First-principles data

a freestanding (101)-oriented Hf₀.₅Zr₀.₅O₂ thin film 8 cation layers thick, cut from the ferroelectric orthorhombic Pca2_1 phase (polar axis c, Hf and Zr in alternate planes, at -3% biaxial strain, with 1 × (OH⁻ added on the positive face and H⁺ added on the negative face) per 35 Å² cell) was studied in PBEsol on r²SCAN+rVV10 geometries (remark: not checked against measurements; rough, as the bare film leaves this phase), where its adsorption energy ΔE_ads of H₂O on the bare slab, normalized per pair of surface charges added (negative if stabilizing) equals -2.928 eV.
a slab model of the tetragonal HfO₂ (110) surface (P42/nmc, free-standing, 4 cation layers) (indexed on a 3.6 × 3.6 × 5.2 Å cell, with 2 × (O replaced by 2 F) on each face per 26 Å² cell) was studied in LDA on r²SCAN+rVV10 geometries (remark: not checked against measurements; the film left that phase as it relaxed, and what it became depends on the search; the bare film was held to its symmetry), where its E_sub per substitution of 2 F for one O on the pristine slab, using HF and producing H₂O (negative when energetically favoured) equals -3.389 eV.
a free-standing (001) film of 6 cation layers cut from polar orthorhombic (Pca21) ZrO2 (polar axis c, 1×2 cell, with 3 × (OH⁻ added on the positive face and H⁺ added on the negative face) per 53 Å² cell) was studied in PBEsol on r²SCAN+rVV10 geometries (remark: not checked against measurements; includes the effect of the field from its faces' net charge; rough, as the bare film leaves this phase), where its adsorption energy ΔE_ads of H₂O on the bare slab, normalized per pair of surface charges added (negative if stabilizing) equals -1.869 eV.